Simulation summary

Crystal	Symmetry	System	Functional	Remark	Result
rhombohedral LaAlO3	-	H at an interstitial site next to substitutional Mg on the Al site, lowest-energy configuration for each charge state	DD-r2SCAN	rough, as the host's stress is far from linear; the supercell may bias an open shell's anisotropy; not checked against measurements	lowest principal value of the force dipole tensor at defect charge q = +1, Fermi level at the top of the valence band (positive when it dilates the crystal) 6.6 eV; intermediate principal value of the elastic dipole tensor (positive = expansive) for charge state +1, Fermi level at the VBM 15.7 eV; elastic dipole tensor, max. principal value (q = +1, EF at VBM, > 0 for expansion) 20.1 eV
Cu2O	Pn-3m	Zn on Cu's site next to interstitial H, in its lowest form at each charge	HSE06	the supercell may bias an open shell's anisotropy; not checked against measurements	lowest principal value of the force dipole tensor at defect charge q = +1, Fermi level at the top of the valence band (positive when it dilates the crystal) 2.3 eV; intermediate principal value of the elastic dipole tensor (positive = expansive) for charge state +1, Fermi level at the VBM 3.7 eV; elastic dipole tensor, max. principal value (q = +1, EF at VBM, > 0 for expansion) 5.1 eV
monoclinic HfO2	-	substitutional In on the Hf site next to substitutional F on the O site, lowest-energy configuration for each charge state	HSE06	not checked against measurements	lowest principal value of the force dipole tensor at defect charge q = -2, Fermi level at the top of the valence band (positive when it dilates the crystal) 6.8 eV; intermediate principal value of the elastic dipole tensor (positive = expansive) for charge state -2, Fermi level at the VBM 9.0 eV; elastic dipole tensor, max. principal value (q = -2, EF at VBM, > 0 for expansion) 11.9 eV
cubic ZrN	-	vacant Zr site next to substitutional Pd on the Zr site, lowest-energy state along the hop path	RPBE	a rival form or path lies close; not checked against measurements	algebraically smallest eigenvalue of Pij, the elastic dipole tensor (positive if the crystal expands) -1.3 eV; middle principal value of the elastic dipole tensor Pij (positive = expands the crystal) 2.8 eV; largest principal value of the elastic dipole tensor (positive for lattice expansion) 3.4 eV
bixbyite In2O3	-	substitutional Zn on the In site next to substitutional Mo on the In site, lowest-energy configuration for each charge state	HSE06	the supercell may bias an open shell's anisotropy; not checked against measurements	lowest principal value of the force dipole tensor at defect charge q = +1, Fermi level at the top of the valence band (positive when it dilates the crystal) -7.7 eV; intermediate principal value of the elastic dipole tensor (positive = expansive) for charge state +1, Fermi level at the VBM -5.9 eV; elastic dipole tensor, max. principal value (q = +1, EF at VBM, > 0 for expansion) -4.8 eV
tetragonal GeO2	-	substitutional Hg on the Ge site, lowest-energy configuration for each charge state	DD-r2SCAN	the supercell may bias an open shell's anisotropy; not checked against measurements	lowest eigenvalue of the elastic dipole tensor in charge state 0 (positive for lattice expansion) 14.8 eV; intermediate principal elastic dipole component, charge 0 (sign convention: positive = expansive) 19.4 eV; largest principal value of the elastic dipole tensor in charge state 0 (positive for lattice expansion) 26.7 eV
monoclinic ZrO2	P21/c	Nb on Zr's site next to Si on Zr's site, in its lowest form at each charge	DD-r2SCAN	the supercell may bias an open shell's anisotropy; not checked against measurements	lowest eigenvalue of the elastic dipole tensor in charge state 0 (positive for lattice expansion) -23.1 eV; intermediate principal elastic dipole component, charge 0 (sign convention: positive = expansive) 3.3 eV; largest principal value of the elastic dipole tensor in charge state 0 (positive for lattice expansion) 4.5 eV
AlN	-	vacant N site next to substitutional Y on the Al site, lowest-energy configuration for each charge state	r2SCAN	not checked against measurements	lowest eigenvalue of the elastic dipole tensor in charge state 0 (positive for lattice expansion) 9.4 eV; intermediate principal elastic dipole component, charge 0 (sign convention: positive = expansive) 12.0 eV; largest principal value of the elastic dipole tensor in charge state 0 (positive for lattice expansion) 17.3 eV
Si	-	Ni at an interstitial site next to a Ga substitutional, lowest-energy configuration for each charge state	HSE06	-	lowest eigenvalue of the elastic dipole tensor in charge state 0 (positive for lattice expansion) 3.5 eV; intermediate principal elastic dipole component, charge 0 (sign convention: positive = expansive) 6.7 eV; largest principal value of the elastic dipole tensor in charge state 0 (positive for lattice expansion) 8.9 eV
rutile SnO2	P42/mnm	Fe on Sn's site, in its lowest form at each charge	r2SCAN	the supercell may bias an open shell's anisotropy; not checked against measurements	lowest eigenvalue of the elastic dipole tensor in charge state 0 (positive for lattice expansion) -13.7 eV; intermediate principal elastic dipole component, charge 0 (sign convention: positive = expansive) -6.2 eV; largest principal value of the elastic dipole tensor in charge state 0 (positive for lattice expansion) -4.7 eV
sinoite (Si2N2O)	-	Au at an interstitial site, lowest-energy state along the hop path	PBEsol	a rival form or path lies close; not checked against measurements	lowest principal value of the force dipole tensor at defect charge q = -1, Fermi level at the top of the valence band (positive when it dilates the crystal) 7.0 eV; intermediate principal value of the elastic dipole tensor (positive = expansive) for charge state -1, Fermi level at the VBM 11.1 eV; elastic dipole tensor, max. principal value (q = -1, EF at VBM, > 0 for expansion) 18.0 eV
GaN	-	substitutional Sc on the Ga site next to substitutional O on the N site, lowest-energy configuration for each charge state	DD-r2SCAN	not checked against measurements	lowest principal value of the force dipole tensor at defect charge q = +1, Fermi level at the top of the valence band (positive when it dilates the crystal) 2.7 eV; intermediate principal value of the elastic dipole tensor (positive = expansive) for charge state +1, Fermi level at the VBM 8.9 eV; elastic dipole tensor, max. principal value (q = +1, EF at VBM, > 0 for expansion) 10.8 eV
Ag	Fm-3m	Sn on Ag's site next to a vacancy of Ag, in the lowest form on its migration path	RPBE	a rival form or path lies close; the same calculation in PBEsol missed its lab check	algebraically smallest eigenvalue of Pij, the elastic dipole tensor (positive if the crystal expands) 0.3 eV; middle principal value of the elastic dipole tensor Pij (positive = expands the crystal) 0.5 eV; largest principal value of the elastic dipole tensor (positive for lattice expansion) 0.7 eV
sapphire (Al2O3)	-	substitutional Zr on the Al site next to substitutional Hf on the Al site, lowest-energy configuration for each charge state	DD-r2SCAN	not checked against measurements	lowest eigenvalue of the elastic dipole tensor in charge state 0 (positive for lattice expansion) 28.1 eV; intermediate principal elastic dipole component, charge 0 (sign convention: positive = expansive) 45.0 eV; largest principal value of the elastic dipole tensor in charge state 0 (positive for lattice expansion) 45.0 eV
α-quartz SiO2	-	Li at an interstitial site next to substitutional B on the Si site, lowest-energy configuration for each charge state	r2SCAN	the supercell may bias an open shell's anisotropy; not checked against measurements	lowest principal value of the force dipole tensor at defect charge q = +1, Fermi level at the top of the valence band (positive when it dilates the crystal) -4.0 eV; intermediate principal value of the elastic dipole tensor (positive = expansive) for charge state +1, Fermi level at the VBM -2.4 eV; elastic dipole tensor, max. principal value (q = +1, EF at VBM, > 0 for expansion) 6.0 eV
zinc-blende GaP	F-43m	Mg on Ga's site next to a vacancy of P, in its lowest form at each charge	DD-r2SCAN	not checked against measurements	lowest principal value of the force dipole tensor at defect charge q = -2, Fermi level at the top of the valence band (positive when it dilates the crystal) -14.9 eV; intermediate principal value of the elastic dipole tensor (positive = expansive) for charge state -2, Fermi level at the VBM -11.5 eV; elastic dipole tensor, max. principal value (q = -2, EF at VBM, > 0 for expansion) 2.1 eV
CaF2	Fm-3m	La on Ca's site next to La on Ca's site, in its lowest form at each charge	DD-r2SCAN	the spin is unsure; the supercell may bias an open shell's anisotropy; not checked against measurements	lowest eigenvalue of the elastic dipole tensor in charge state 0 (positive for lattice expansion) 8.7 eV; intermediate principal elastic dipole component, charge 0 (sign convention: positive = expansive) 13.7 eV; largest principal value of the elastic dipole tensor in charge state 0 (positive for lattice expansion) 20.1 eV
HfSiO4	I41/amd	Si on Hf's site next to interstitial H, in its lowest form at each charge	HSE06	the supercell may bias an open shell's anisotropy; not checked against measurements	lowest principal value of the force dipole tensor at defect charge q = +2, Fermi level at the top of the valence band (positive when it dilates the crystal) -17.0 eV; intermediate principal value of the elastic dipole tensor (positive = expansive) for charge state +2, Fermi level at the VBM -5.9 eV; elastic dipole tensor, max. principal value (q = +2, EF at VBM, > 0 for expansion) 13.4 eV
cubic Y2O3	Ia-3	Hf on Y's site next to Si on Y's site, in its lowest form at each charge	DD-r2SCAN	the pair may not be bound; not checked against measurements	lowest principal value of the force dipole tensor at defect charge q = +2, Fermi level at the top of the valence band (positive when it dilates the crystal) -22.3 eV; intermediate principal value of the elastic dipole tensor (positive = expansive) for charge state +2, Fermi level at the VBM -20.3 eV; elastic dipole tensor, max. principal value (q = +2, EF at VBM, > 0 for expansion) -15.2 eV
ordered Hf0.5Zr0.5O2	#7	substitutional Y on the Hf site next to substitutional La on the Zr site, chemically ordered alloy, most stable configuration at every charge state	r2SCAN	the pair may not be bound; not checked against measurements	lowest principal value of the force dipole tensor at defect charge q = -2, Fermi level at the top of the valence band (positive when it dilates the crystal) 22.1 eV; intermediate principal value of the elastic dipole tensor (positive = expansive) for charge state -2, Fermi level at the VBM 28.6 eV; elastic dipole tensor, max. principal value (q = -2, EF at VBM, > 0 for expansion) 38.7 eV
4H-SiC	-	substitutional Mg on the Si site next to antisite C on the Si sublattice, lowest-energy configuration for each charge state	HSE06	the spin is unsure; not checked against measurements	lowest eigenvalue of the elastic dipole tensor in charge state 0 (positive for lattice expansion) -3.4 eV; intermediate principal elastic dipole component, charge 0 (sign convention: positive = expansive) -0.5 eV; largest principal value of the elastic dipole tensor in charge state 0 (positive for lattice expansion) 15.9 eV
ZrSiO4	I41/amd	F on O's site next to P on Si's site, in its lowest form at each charge	r2SCAN	not checked against measurements	lowest eigenvalue of the elastic dipole tensor in charge state 0 (positive for lattice expansion) 0.6 eV; intermediate principal elastic dipole component, charge 0 (sign convention: positive = expansive) 2.6 eV; largest principal value of the elastic dipole tensor in charge state 0 (positive for lattice expansion) 8.3 eV
beta-Ga2O3	-	H at an interstitial site next to substitutional Zn on the Ga site, lowest-energy configuration for each charge state	DD-r2SCAN	not checked against measurements	lowest eigenvalue of the elastic dipole tensor in charge state 0 (positive for lattice expansion) 4.5 eV; intermediate principal elastic dipole component, charge 0 (sign convention: positive = expansive) 5.5 eV; largest principal value of the elastic dipole tensor in charge state 0 (positive for lattice expansion) 8.0 eV
zincblende BAs	-	vacant B site next to substitutional Be on the B site, lowest-energy configuration for each charge state	HSE06	the spin is unsure; not checked against measurements	lowest principal value of the force dipole tensor at defect charge q = -1, Fermi level at the top of the valence band (positive when it dilates the crystal) -12.0 eV; intermediate principal value of the elastic dipole tensor (positive = expansive) for charge state -1, Fermi level at the VBM 3.8 eV; elastic dipole tensor, max. principal value (q = -1, EF at VBM, > 0 for expansion) 14.0 eV
MgO	-	substitutional Sc on the Mg site next to substitutional B on the Mg site, lowest-energy configuration for each charge state	DD-r2SCAN	not checked against measurements	lowest principal value of the force dipole tensor at defect charge q = +2, Fermi level at the top of the valence band (positive when it dilates the crystal) 6.7 eV; intermediate principal value of the elastic dipole tensor (positive = expansive) for charge state +2, Fermi level at the VBM 6.8 eV; elastic dipole tensor, max. principal value (q = +2, EF at VBM, > 0 for expansion) 12.9 eV
hexagonal La2O3	-	substitutional Sr on the La site next to substitutional Hf on the La site, lowest-energy configuration for each charge state	r2SCAN	the supercell may bias an open shell's anisotropy; unreliable, as a carrier is only weakly bound; not checked against measurements	lowest principal value of the force dipole tensor at defect charge q = -1, Fermi level at the top of the valence band (positive when it dilates the crystal) -1.6 eV; intermediate principal value of the elastic dipole tensor (positive = expansive) for charge state -1, Fermi level at the VBM -0.6 eV; elastic dipole tensor, max. principal value (q = -1, EF at VBM, > 0 for expansion) 2.3 eV
wurtzite ZnO	P63mc	In on Zn's site next to Na on Zn's site, in its lowest form at each charge	DD-r2SCAN	not checked against measurements	lowest eigenvalue of the elastic dipole tensor in charge state 0 (positive for lattice expansion) 8.9 eV; intermediate principal elastic dipole component, charge 0 (sign convention: positive = expansive) 12.2 eV; largest principal value of the elastic dipole tensor in charge state 0 (positive for lattice expansion) 12.4 eV
anatase (TiO2)	-	S at an interstitial site, lowest-energy state along the hop path	r2SCAN	not checked against measurements	lowest principal value of the force dipole tensor at defect charge q = +2, Fermi level at the top of the valence band (positive when it dilates the crystal) 10.9 eV; intermediate principal value of the elastic dipole tensor (positive = expansive) for charge state +2, Fermi level at the VBM 18.8 eV; elastic dipole tensor, max. principal value (q = +2, EF at VBM, > 0 for expansion) 21.8 eV